First-principles data

Task: estimate the r2SCAN+SOC result for V₂Hf₂CN₂ (Imm2).
Answer: atomic volume 12 Å3/atom

Q: What does PBEsol give for GaAu₂Zr (Fm3̄m) (remark: without LO-TO splitting)?
A: The highest optical phonon frequency at Γ is 142 cm-1.

Task: estimate the vdW-DF2 result for Mg2HgGe (Fm-3m).
Answer: atomic volume 22 Å3/atom

Q: What does r2SCAN give for ordered Cs₀.₂₅Rb₀.₂₅Li₀.₅I (Imm2) (under biaxial strain of +2% in the (100) plane)?
A: The maximum first-shell Cs–neighbour separation r_max is 4.863 Å and the εzz (z normal to the (100) plane) is -1.397 %.

Task: estimate the r2SCAN result for Zr2InAs (Cm).
Answer: lattice parameter along the a axis 6.333 Å, length of lattice vector b 3.659 Å, lattice parameter c 8.047 Å, mass density 6.869 g/cm3, mean NN distance 2.754 Å and mean As–neighbor distance (6 nearest neighbors) 2.637 Å

Task: estimate the r2SCAN result for IrKSe₂ (R3m).
Answer: directionally averaged hole effective mass (harmonic mean) 0.970 m_e

Task: estimate the TM result for TlPSSe₂ (Immm) (using the CsPSSe₂ cell parameters).
Answer: calculated lowest direct bandgap 1.302 eV

Q: What does LDA give for ordered Sn₀.₅Si₀.₅STe (P2₁)?
A: The atomic volume is 29 Å3/atom.

Task: estimate the r2SCAN0 result for Bi₂Ca₅O₂ (P4/mmm).
Answer: atomic volume 24 Å3/atom

Q: What does PBEsol give for GaIn₂As₂Sb (P3m1)?
A: The near-Fermi-level density of states (DOS, window half-width ≈ 0.2 eV) is 0.068 states/eV per atom.

Task: estimate the PBEsol result for InSc₂YN₄ (P4/mmm) (remark: doubtful: two programs disagree under PBEsol).
Answer: lowest optical-branch frequency at the BZ center (negative for an imaginary mode) -93.79 cm-1

Q: What does SevenNet-0 (machine-learned potential) give for Al₄W₂Sc (I4/mmm)?
A: The formation energy per atom is -0.3 eV per atom.

Task: estimate the r2SCAN+D3(BJ) result for HfZr3Au4Al4 (Imm2).
Answer: formation energy per atom -0.7 eV per atom

Q: What does LDA give for BiZnI (Cmcm) (+0.8% [001] uniaxial strain)?
A: The E_strained − E_unstrained is 0.252 meV per atom and the uniaxial stress (tension positive) is 0.310 GPa.

Q: What does r2SCAN give for Hg₃Cd₃S₂Se₄ (P3m1) (remark: doubtful)?
A: The κL along the c axis at room temperature is 0.431 W/(m K).

Q: What does PBEsol give for SnNb₅ (Cmmm)?
A: The formation energy per atom is -0.1 eV per atom.